First-principles data

Mg12RhIn3 [P4/mmm, #123], V_Mg⁰ (site 4 of 5), supercell of 32 atoms
functional: vdW-DF-cx
D(E) averaged from about 0.4 eV below to about 0.4 eV above EF: 0.436 states/eV per atom

Rb2LiIrH6 [P-3m1, #164]
functional: PET-OMat-S+D3(BJ) (machine-learned potential)
remark: without LO-TO splitting
top zone-centre optical mode: 1959 cm⁻¹

Co7Al12 [P-1, #2], Ga_Al (site 4 of 6), on 1 of 24 sublattice sites
functional: PET-OMat-S (machine-learned potential)
substitution energy E_sub: 0.31 eV

BaV2P2 [I4/mmm, #139], Cr_V, on 1 of 10 sublattice sites
functional: PBEsol
substitution energy E_sub: 0.51 eV

AuZn2Ga, (110) film, about 7 Å thick, with Ni for the outermost Au
functional: r2SCAN
theoretical Eg: 0.00 eV

MgZn4SeTe4 [Cm]
functional: r2SCAN
electron band mass: 0.16 m_e

BaMg6AgAu3 [Amm2, #38]
functional: PET-OMAD-S (machine-learned potential)
bulk modulus K: 55 GPa

Co3TlInO8 [Cm]
functional: HSE06
remark: doubtful
theoretical Eg: 1.06 eV